{"formula": "FePI", "sg": "Pmn21", "case": "selenium on the phosphorus site, 1/8 substitution", "xc": "DFT-PBEsol", "remark": "doubtful: the moment doesn't fit the electron count, so bands are partly filled on this k-mesh", "theoretical gap between filled and empty levels [eV]": 0.000}
{"formula": "TiTaSi2", "sg": "P-6m2", "case": "(010) surface, 8.7 Å film", "xc": "DFT-PBEsol", "surface energy [J/m2]": 2.13}
{"formula": "RuWO5", "sg": "Pmma", "case": "tantalum on the tungsten site, 1/4 substitution", "xc": "DFT-r2SCAN", "lattice constant a [Å]": 6.906, "lattice constant b [Å]": 3.741, "lattice constant c [Å]": 6.236, "mean distance from the doped site to its 5 nearest neighbours [Å]": 1.950, "change in volume per atom [%]": 0.667}
{"formula": "wurtzite cadmium(II) telluride(10-10)", "sg": "P63mc", "case": "film thickness 8.1 Å", "xc": "AM05", "ionization energy [eV]": 5.35, "measured": "CdTe (phase not stated): ionisation energy 5.78 eV (p-type, quoted as hole affinity)"}
{"formula": "Si4Ge3C", "sg": "P-43m", "xc": "DFT (LDA)", "density of states within about 0.4 eV of the Fermi level [states/eV per atom]": 0.078, "energy of mixing from SiGe and SiC in the F-43m structure [meV/atom]": 265.3}
{"formula": "Ba2LaTaO6", "sg": "C2/m", "case": "neutral oxygen vacancy defect (4-fold site), 30-atom supercell, elemental reference states", "xc": "DFT-PBEsol", "defect formation energy [eV]": 6.50}
{"formula": "Mg3P2", "sg": "P-3m1", "case": "(11-20) surface, 8.3 Å film", "xc": "DFT-PBEsol", "surface energy [J/m2]": 0.94}
{"formula": "pilsenite (Bi4Te3)", "sg": "R-3m", "case": "(11-20) surface, 11.1 Å film", "xc": "DFT-PBEsol", "surface energy [J/m2]": 0.51}
{"formula": "rock-salt HfC", "sg": "Fm-3m", "case": "(001) surface, 7.0 Å film", "xc": "DFT-PBE", "surface energy [J/m2]": 1.76, "measured": "HfC (phase not stated): mean surface energy 1.825 J/m² (1773 K, multiphase equilibrium)"}
{"formula": "LaH3", "sg": "Fm-3m", "case": "(110) surface, 9.7 Å film", "xc": "DFT-PBEsol", "distance between the film's outermost nuclei [Å]": 8.084, "shortest distance between two atoms [Å]": 2.168}
{"formula": "silver orthoarsenate", "sg": "P-43n", "xc": "DFT-PBEsol", "remark": "doubtful", "energy of formation [eV/atom]": -0.62, "measured": "formation enthalpy -634.29 kJ/mol, or -0.82175 eV/atom (298.15 K)"}
{"formula": "Zn4Sn3GeO12", "sg": "Cm", "xc": "DFT-PBE", "energy of formation [eV/atom]": -1.39}
{"formula": "alpha′-Ag3In(111)", "case": "film thickness 4.8 Å", "xc": "DFT-PBEsol", "mean distance to the nearest neighbour [Å]": 2.921, "distance between the film's outermost nuclei [Å]": 2.734, "shortest distance between two atoms [Å]": 2.918}
{"formula": "CaHfCu7Hg3", "sg": "Pm", "case": "silver on the copper site (site 1 of 7), 14.3% Ag doping", "xc": "DFT-PBEsol", "lattice constant a [Å]": 5.125, "lattice constant b [Å]": 4.120, "lattice constant c [Å]": 9.663, "mean distance from the doped site to its 10 nearest neighbours [Å]": 2.780, "change in volume per atom [%]": 3.445}
{"formula": "TiTaGe2Si2", "sg": "C2", "xc": "DFT-PBE", "remark": "doubtful: it includes the strain energy of another functional's geometry", "energy of formation [eV/atom]": -0.36}
{"formula": "AuCu2Sn(100)", "sg": "Ama2", "case": "film thickness 4.4 Å", "xc": "DFT-PBE", "density of states within about 0.2 eV of the Fermi level [states/eV per atom]": 0.450}
{"formula": "ScAl2Ga3As6", "sg": "P31m", "xc": "DFT-r2SCAN", "mean electron mass [m_e]": 0.10}
{"formula": "Ba2ZrSnO6", "sg": "P4/mmm", "case": "neutral barium vacancy defect, 30-atom supercell, elemental reference states", "xc": "DFT-r2SCAN", "defect formation energy [eV]": 9.87}
{"formula": "Hf2CN", "sg": "P-3m1", "case": "neutral hafnium vacancy defect, periodic cell with 36 atoms", "xc": "DFT-PBEsol", "density of states within about 0.4 eV of the Fermi level [states/eV per atom]": 0.301}
{"formula": "WVS2Te2", "sg": "P-6m2", "case": "In substituting for V, 1 in 4", "xc": "MACE-MPA-0 (machine-learned potential)", "remark": "doubtful: it includes the strain energy of another functional's geometry", "substitution energy [eV]": 2.12}
{"formula": "θ-Al2Cu(101)", "case": "film thickness 9.5 Å", "xc": "WC", "work function [eV]": 4.57}
{"formula": "kalsilite (KAlSiO4)", "sg": "P63", "case": "nitrogen on the oxygen site (2-fold site), 4.17% N doping", "xc": "DFT-PBE", "net spin moment of the cell [μB]": 1, "largest spin moment on one atom [μB]": 0.777}
{"formula": "ZrMo2N3(10-10)", "sg": "P6322", "case": "film thickness 8.7 Å", "xc": "DFT (LDA)", "mean distance to the nearest neighbour [Å]": 2.097, "distance between the film's outermost nuclei [Å]": 7.304, "shortest distance between two atoms [Å]": 2.020}
{"formula": "wurtzite carborundum(10-10)", "case": "16.0-Å-thick slab passivated with hydrogen", "xc": "DFT-HSE06", "electron affinity [eV]": 2.05}